DFT results

With DD-r²SCAN, we obtain for Ga on As's site next to a vacancy of As in zinc-blende GaAs in F-43m (net spin 0 μB at charge +1 and 1 μB at charge 0, in a metastable form at charge 0) (remark: such values missed their lab check) a vertical emission energy if radiative (electron capture at charge +1) of 0.19 eV, a vertical photoionization energy (electron release from charge 0) of 1.22 eV, a vertical emission energy if radiative (hole capture at charge 0) of 0.13 eV and a vertical photoionization energy (hole release from charge +1) of 1.16 eV.

Calculations on a defect pair of a Ba-for-Hf substitution and H in an interstitial position in m-hafnium oxide (spin-polarized, total moment 1 μB at charge state 0 and 0 μB at charge state -1, not the lowest-energy structure but a metastable one at charge state -1) with HSE (remark: one charge is never the lowest (negative U); such energies were too low in their lab check) yield a vertical emission energy if radiative (electron capture at charge 0) of 2.72 eV and a vertical photoionization energy (electron release from charge -1) of 5.55 eV.

Calculations on S on O's site next to a vacancy of O in β-Ga2O3 in C2/m (on the O site with 3 Ga neighbours at a mean 1.91 Å and the O site with 3 Ga neighbours at a mean 1.91 Å, net spin 1 μB at charge +1 and 0 μB at charge 0, in a metastable form at charge 0) with DD-r²SCAN (remark: one charge is never the lowest (negative U); the host also self-traps holes; such values missed their lab check) yield a vertical emission energy if radiative (hole capture at charge 0) of 1.93 eV and a vertical photoionization energy (hole release from charge +1) of 5.13 eV.

Calculations on a La-for-Hf substitution in zircon-type hafnium silicate (M_tot = 2 μ_B at q = +1, M_tot = 1 μ_B at q = 0) with HISS (remark: such values missed their lab check) yield a vertical emission energy if radiative (electron capture at charge +1) of 5.61 eV and a vertical photoionization energy (hole release from charge +1) of 2.59 eV.

With HSE, we obtain for a Re-for-Ti substitution in rutile titanium dioxide (M_tot = 0 μ_B at q = +3, M_tot = 1 μ_B at q = +2) (remark: depends on the cell's size; the host also self-traps holes; such energies were too low in their lab check) a vertical emission energy if radiative (hole capture at charge +2) of 0.89 eV and a vertical photoionization energy (hole release from charge +3) of 2.87 eV.

Calculations on a Co-for-Al substitution in 2H-aluminum nitride (M_tot = 4 μ_B at q = 0, M_tot = 3 μ_B at q = -1) with r²SCAN (remark: such energies were too low in their lab check) yield a vertical emission energy if radiative (electron capture at charge 0) of 2.46 eV, a vertical photoionization energy (electron release from charge -1) of 3.63 eV, a vertical emission energy if radiative (hole capture at charge -1) of 1.28 eV and a vertical photoionization energy (hole release from charge 0) of 2.45 eV.

With DD-r²SCAN, we obtain for a defect pair of Au on a lattice site and B on a lattice site in silicon-I (M_tot = 1 μ_B at q = +1, M_tot = 2 μ_B at q = 0) (remark: the spin is unsure; such values missed their lab check) a vertical emission energy if radiative (electron capture at charge +1) of 0.83 eV, a vertical photoionization energy (electron release from charge 0) of 0.98 eV, a vertical emission energy if radiative (hole capture at charge 0) of 0.17 eV and a vertical photoionization energy (hole release from charge +1) of 0.32 eV.

With r²SCAN, we obtain for interstitial N in 3C-SiC in F-43m (net spin 0 μB at charge +1 and 1 μB at charge 0) (remark: the spin is unsure; a lower electronic state was found; such energies were too low in their lab check) a vertical emission energy if radiative (electron capture at charge +1) of 0.58 eV, a vertical photoionization energy (electron release from charge 0) of 1.38 eV, a vertical emission energy if radiative (hole capture at charge 0) of 0.34 eV and a vertical photoionization energy (hole release from charge +1) of 1.15 eV.

Calculations on a defect pair of a Mg-for-Al substitution and an O vacancy defect in alpha-alumina (M_tot = 0 μ_B at q = +1, M_tot = 1 μ_B at q = 0) with HSE (remark: such energies were too low in their lab check) yield a vertical emission energy if radiative (electron capture at charge +1) of 2.62 eV, a vertical photoionization energy (electron release from charge 0) of 5.77 eV, a vertical emission energy if radiative (hole capture at charge 0) of 2.35 eV and a vertical photoionization energy (hole release from charge +1) of 5.50 eV.

Calculations on a defect pair of a lattice vacancy and Li in an interstitial position in diamond-cubic germanium in Fd-3m, cubic (M_tot = 2 μ_B at q = -1, M_tot = 1 μ_B at q = -2) with HSE (remark: the spin is unsure; less sure for a partly filled level; depends on the cell's size; such energies were too low in their lab check) yield a vertical emission energy if radiative (electron capture at charge -1) of 0.46 eV, a vertical photoionization energy (electron release from charge -2) of 0.56 eV, a vertical emission energy if radiative (hole capture at charge -2) of 0.24 eV and a vertical photoionization energy (hole release from charge -1) of 0.33 eV.

With HISS, we obtain for a defect pair of a Zr-for-Si substitution and a Si vacancy defect in quartz (silica) in P3221, trigonal (M_tot = 0 μ_B at q = 0, M_tot = 1 μ_B at q = -1) (remark: a lower electronic state was found; such values missed their lab check) a vertical emission energy if radiative (electron capture at charge 0) of 0.24 eV and a vertical photoionization energy (hole release from charge 0) of 8.73 eV.

With HSE, we obtain for a Ta-for-Hf substitution in ordered Hf0.5Zr0.5O2 in Pc, monoclinic (M_tot = 2 μ_B at q = -1, M_tot = 1 μ_B at q = -2) (remark: one charge is never the lowest (negative U); the host also self-traps holes; such energies were too low in their lab check) a vertical emission energy if radiative (hole capture at charge -2) of 3.65 eV.

Calculations on a Cu-for-Al substitution in rhombohedral perovskite lanthanum aluminate (M_tot = 0 μ_B at q = +2, M_tot = 1 μ_B at q = +1) with r²SCAN (remark: the spin is unsure; one charge would lose its carrier to a band; such energies were too low in their lab check) yield a vertical emission energy if radiative (electron capture at charge +2) of 3.77 eV and a vertical photoionization energy (hole release from charge +2) of 0.62 eV.

Calculations on O on N's site next to a vacancy of N in wurtzite GaN in P63mc (net spin 1 μB at charge +1 and 0 μB at charge 0) with DD-r²SCAN (remark: such values missed their lab check) yield a vertical emission energy if radiative (electron capture at charge +1) of 0.10 eV, a vertical photoionization energy (electron release from charge 0) of 1.66 eV, a vertical emission energy if radiative (hole capture at charge 0) of 2.03 eV and a vertical photoionization energy (hole release from charge +1) of 3.59 eV.

Calculations on Se on a lattice site in diamond (carbon) (M_tot = 0 μ_B at q = +2, M_tot = 1 μ_B at q = +1) with HISS (remark: such values missed their lab check) yield a vertical emission energy if radiative (electron capture at charge +2) of 2.04 eV, a vertical photoionization energy (electron release from charge +1) of 3.31 eV, a vertical emission energy if radiative (hole capture at charge +1) of 2.71 eV and a vertical photoionization energy (hole release from charge +2) of 3.98 eV.

Calculations on a Ni-for-Mg substitution in cubic magnesium oxide in Fm-3m, cubic (M_tot = 0 μ_B at q = +2, M_tot = 1 μ_B at q = +1) with HSE (remark: such energies were too low in their lab check) yield a vertical emission energy if radiative (electron capture at charge +2) of 4.52 eV and a vertical photoionization energy (hole release from charge +2) of 2.02 eV.

Calculations on a defect pair of a P-for-Si substitution and a Si vacancy defect in zinc-blende Si0.5Ge0.5 (ordered alloy, total magnetic moment 2 μB for q = -1 and 1 μB for q = -2) with HSE (remark: the same atoms are lower as another defect; the spin is unsure; such energies were too low in their lab check) yield a vertical emission energy if radiative (electron capture at charge -1) of 0.11 eV, a vertical photoionization energy (electron release from charge -2) of 0.46 eV, a vertical emission energy if radiative (hole capture at charge -2) of 0.63 eV and a vertical photoionization energy (hole release from charge -1) of 0.98 eV.

Calculations on a N-on-O antisite defect in orthorhombic disilicon dinitride oxide in Cmc21, orthorhombic (M_tot = 1 μ_B at q = 0, M_tot = 0 μ_B at q = -1) with HSE (remark: such energies were too low in their lab check) yield a vertical emission energy if radiative (electron capture at charge 0) of 3.39 eV, a vertical photoionization energy (electron release from charge -1) of 5.56 eV, a vertical emission energy if radiative (hole capture at charge -1) of 1.04 eV and a vertical photoionization energy (hole release from charge 0) of 3.21 eV.

Calculations on a Se-for-O substitution in monoclinic zirconia (O site type: 3 × Zr at mean 2.09 Å, spin polarization 1 μB at q = +1 and 0 μB at q = 0) with r²SCAN (remark: it has rearranged away from the named sites; one charge is never the lowest (negative U); such energies were too low in their lab check) yield a vertical emission energy if radiative (electron capture at charge +1) of 1.78 eV and a vertical photoionization energy (electron release from charge 0) of 3.69 eV.

Calculations on P on O's site in wurtzite ZnO in P63mc (net spin 1 μB at charge +4 and 0 μB at charge +3) with HSE (remark: it has rearranged away from the named sites; one charge is never the lowest (negative U); the same atoms are lower as another defect; an unsure charge correction; such energies were too low in their lab check) yield a vertical emission energy if radiative (electron capture at charge +4) of 0.59 eV and a vertical photoionization energy (hole release from charge +4) of 1.95 eV.

With DD-r²SCAN, we obtain for Ir on Ge's site in rutile GeO2 in P42/mnm (net spin 2 μB at charge +1 and 1 μB at charge 0) (remark: such values missed their lab check) a vertical emission energy if radiative (electron capture at charge +1) of 2.30 eV, a vertical photoionization energy (electron release from charge 0) of 3.83 eV, a vertical emission energy if radiative (hole capture at charge 0) of 1.17 eV and a vertical photoionization energy (hole release from charge +1) of 2.70 eV.

Calculations on a N-for-O substitution in cubic yttrium oxide (spin-polarized, total moment 1 μB at charge state +4 and 2 μB at charge state +3, not the lowest-energy structure but a metastable one at charge state +3) with HISS (remark: it has rearranged away from the named sites; one charge is never the lowest (negative U); a lower electronic state was found; the host also self-traps holes; such values missed their lab check) yield a vertical emission energy if radiative (hole capture at charge +3) of 2.31 eV and a vertical photoionization energy (hole release from charge +4) of 4.58 eV.

Calculations on F on O's site in ZrSiO4 in I41/amd (net spin 1 μB at charge 0 and 0 μB at charge -1, in a metastable form at charge 0) with DD-r²SCAN (remark: one charge is never the lowest (negative U); such values missed their lab check) yield a vertical emission energy if radiative (electron capture at charge 0) of 0.34 eV, a vertical photoionization energy (electron release from charge -1) of 4.07 eV, a vertical emission energy if radiative (hole capture at charge -1) of 3.61 eV and a vertical photoionization energy (hole release from charge 0) of 7.34 eV.

Calculations on a Hg-for-Ti substitution in antiferrodistortive strontium titanate (spin-polarized, total moment 1 μB at charge state +1 and 0 μB at charge state 0, not the lowest-energy structure but a metastable one at charge state +1) with HSE (remark: one charge is never the lowest (negative U); depends on the cell's size; may include a distortion of the host itself; such energies were too low in their lab check) yield a vertical emission energy if radiative (electron capture at charge +1) of 1.21 eV, a vertical photoionization energy (electron release from charge 0) of 3.26 eV, a vertical emission energy if radiative (hole capture at charge 0) of 0.09 eV and a vertical photoionization energy (hole release from charge +1) of 2.14 eV.